DFT results

[DFT (r2SCAN)] hexagonal Zr4W3Mo3Re2 (P-6m2, hexagonal): enthalpy of formation = -0.2 eV atom⁻¹
[DFT (r2SCAN)] tetragonal La4Ni2O9 (P4_2/nnm, tetragonal): enthalpy of formation = -2.8 eV atom⁻¹
[r2SCAN+U] monoclinic Ni9O10 (C2/m, monoclinic): enthalpy of formation = -1.1 eV atom⁻¹
[r2SCAN+rVV10] hexagonal Rb4Y3BiO8 (P6_3/mmc, hexagonal): enthalpy of formation = -2.6 eV atom⁻¹
[DFT (r2SCAN)] orthorhombic ordered Ti3In0.5Ga0.5 (Pmma, orthorhombic): enthalpy of formation = -0.3 eV atom⁻¹
[DFT (r2SCAN)] YHfAu6 (P21/m): enthalpy of formation = -0.6 eV atom⁻¹
[DFT (r2SCAN)] triclinic Hg10Zn6TcO17(OH) (P1, triclinic): enthalpy of formation = -0.8 eV atom⁻¹
[DFT (r2SCAN)] hexagonal Hf3Ti2N6 (P6_3/mmc, hexagonal): enthalpy of formation = -1.8 eV atom⁻¹
[DFT (r2SCAN)] hexagonal Pb2Sc14N10S3 (P-6m2, hexagonal): enthalpy of formation = -1.9 eV atom⁻¹
[DFT (r2SCAN)] KB4CN3 (P63/mmc): enthalpy of formation = -1.0 eV atom⁻¹
[DFT (r2SCAN)] rhombohedral MgBe10C4N2 (R-3m, rhombohedral): enthalpy of formation = -0.6 eV atom⁻¹
[DFT (r2SCAN)] orthorhombic LiZn2BS4 (Pmc2_1, orthorhombic): enthalpy of formation = -0.9 eV atom⁻¹
[DFT (r2SCAN)] trigonal Nb8Fe13Si3 (P-3m1, trigonal): enthalpy of formation = -0.3 eV atom⁻¹
[DFT (r2SCAN)] Ir3PtZnGa3 (P4mm): enthalpy of formation = -0.5 eV atom⁻¹
[DFT (r2SCAN)] RbSnP (P63mc): enthalpy of formation = -0.4 eV atom⁻¹
[DFT (r2SCAN)] rhombohedral Co3Ir (R-3m, rhombohedral): enthalpy of formation = 0.1 eV atom⁻¹
[DFT (r2SCAN)] trigonal Hf9Hg5C8 (P-3m1, trigonal): enthalpy of formation = -0.8 eV atom⁻¹
[DFT (r2SCAN)] orthorhombic Nb2AuB3 (Cmcm, orthorhombic): enthalpy of formation = -0.6 eV atom⁻¹
[DFT (r2SCAN)] rhombohedral V2B5 (R-3m, rhombohedral): enthalpy of formation = -0.6 eV atom⁻¹
[DFT (r2SCAN)] Sr9Ag3Ir8O36 (R3): enthalpy of formation = -1.5 eV atom⁻¹
[DFT (r2SCAN)] Na2Mg5HfTa4Ru4 (I4mm): enthalpy of formation = -0.3 eV atom⁻¹
[r2SCAN+rVV10] Be4PoSe3 (I-42m): enthalpy of formation = -0.7 eV atom⁻¹
[DFT (r2SCAN)] orthorhombic Sr23HgSi8O40 (Pmm2, orthorhombic): enthalpy of formation = -3.1 eV atom⁻¹
[DFT (r2SCAN)] tetragonal Mn3FeCo4As2 (I4/mmm, tetragonal): enthalpy of formation = -0.3 eV atom⁻¹
[DFT (r2SCAN)] orthorhombic PbCdRu2O7 (Imma, orthorhombic): enthalpy of formation = -1.2 eV atom⁻¹
[DFT (r2SCAN)] Ag8BeV7F48 (C2/m): enthalpy of formation = -2.5 eV atom⁻¹
[DFT (r2SCAN)] Bi2Ti4O11 (C2/c): enthalpy of formation = -2.8 eV atom⁻¹
[DFT (r2SCAN)] ilmenite NaSbO3 (R-3): enthalpy of formation = -1.8 eV atom⁻¹
[DFT (r2SCAN)] tetragonal Ta2Ru3Zn2 (I4/mmm, tetragonal): enthalpy of formation = -0.4 eV atom⁻¹
[hybrid DFT (HSE06)] tetragonal LiZnAlAs2 (P-4m2, tetragonal): enthalpy of formation = -0.6 eV atom⁻¹
[DFT (r2SCAN)] orthorhombic Be5TiN4 (Pmma, orthorhombic): enthalpy of formation = -1.2 eV atom⁻¹
[DFT (r2SCAN)] MnCo5Pt4 (P21/m): enthalpy of formation = -0.2 eV atom⁻¹